First-principles data

* Si3Ge (P-4m2) with B on 0.694% of the Si sites (2.5×10²⁰ cm⁻³), ordered alloy, periodic array of neutral dopants, site beside 4 Si, at the undoped r2SCAN lattice, site symmetry -42m, no spin-orbit coupling: LAK on r2SCAN geometries (remark: the same calculation in HSE06 missed its lab check; another form is close in energy, and other methods may prefer it) optical hole mass with E<sub>F</sub> shifted rigidly in the undoped host bands to give the same hole count 0.331 mₑ, bare plasma frequency ω<sub>p</sub> of the pristine host under rigid-band p-type doping to the same carrier density 1.02 eV
* P-substituted 2H-WSe<sub>2</sub> (P63/mmc, 1.56% of Se replaced, N_P = 5.0×10²⁰ cm⁻³), ordered uncharged dopants in a bulk layered crystal, r2SCAN+rVV10-optimized lattice of the undoped material, spin-orbit effects ignored: r2SCAN on r2SCAN+rVV10 geometries (remark: the same calculation in HSE06 missed its lab check; the sampled k-points may miss some valleys) m*<sub>h</sub>,opt of the undoped host at matched carrier density with jellium compensation 0.889 mₑ, unscreened plasma energy of the undoped host at the same hole concentration with a jellium background 0.884 eV
* 2H-MoS<sub>2</sub>:As (P63/mmc, 6.25% S-site substitution, [As] = 2.3×10²¹ cm⁻³), ordered uncharged dopants in a bulk layered crystal, r2SCAN+rVV10-optimized lattice of the undoped material, spin-orbit effects ignored: TASK on r2SCAN+rVV10 geometries (remark: the same calculation in HSE06 missed its lab check) optical hole mass with E<sub>F</sub> shifted rigidly in the undoped host bands to give the same hole count 0.937 mₑ, bare plasma frequency ω<sub>p</sub> of the pristine host under rigid-band p-type doping to the same carrier density 1.84 eV
* Si3Ge (P-4m2) with P on 2.08% of the Ge sites (2.5×10²⁰ cm⁻³), ordered alloy, periodic array of neutral dopants, at the undoped r2SCAN lattice, no spin-orbit coupling: DFT (r2SCAN) (remark: the same calculation in HSE06 missed its lab check; the sampled k-points may miss some valleys) optical effective mass of the undoped host with the same number of electrons added in a jellium background 0.436 mₑ, unscreened free-carrier plasma energy of the undoped crystal with as many electrons and a uniform neutralising background 0.892 eV
* SiGe (F-43m) with Sb on 3.12% of the Si sites (7.3×10²⁰ cm⁻³), ordered alloy, periodic array of neutral dopants, at the undoped r2SCAN lattice, no spin-orbit coupling: LAK on r2SCAN geometries (remark: the same calculation in HSE06 missed its lab check) optical effective mass of the undoped host in the rigid-band approximation at the same electron concentration 0.376 mₑ, bare plasma energy for the same number of electrons in the rigid bands of the undoped host 1.64 eV
* As-doped 3C-SiC (F-43m) with 3.7% of the Si sites substituted (1.8×10²¹ cm⁻³), periodic neutral impurities, r2SCAN lattice of the undoped host, spin-orbit coupling neglected: DFT (r2SCAN) (remark: the same calculation in HSE06 missed its lab check) optical effective mass of the undoped host in the rigid-band approximation at the same electron concentration 0.381 mₑ, bare plasma energy for the same number of electrons in the rigid bands of the undoped host 2.55 eV
* As-substituted 2H-WSe<sub>2</sub> (P63/mmc, 2.08% of Se replaced, N_As = 6.7×10²⁰ cm⁻³), ordered uncharged dopants in a bulk layered crystal, r2SCAN+rVV10-optimized lattice of the undoped material, spin-orbit effects ignored: LAK on r2SCAN+rVV10 geometries (remark: the same calculation in HSE06 missed its lab check; the sampled k-points may miss some valleys) m*<sub>h</sub>,opt of the undoped host at matched carrier density with jellium compensation 0.830 mₑ, unscreened plasma energy of the undoped host at the same hole concentration with a jellium background 1.06 eV
* 2H-WSe<sub>2</sub>:As (P63/mmc, 6.25% Se-site substitution, [As] = 2.0×10²¹ cm⁻³), ordered uncharged dopants in a bulk layered crystal, r2SCAN+rVV10-optimized lattice of the undoped material, spin-orbit effects ignored: HSE06 on r2SCAN+rVV10 geometries (remark: this method missed its lab check; the sampled k-points may miss some valleys) m*<sub>h</sub>,opt of the undoped host at matched carrier density with jellium compensation 0.798 mₑ, unscreened plasma energy of the undoped host at the same hole concentration with a jellium background 1.87 eV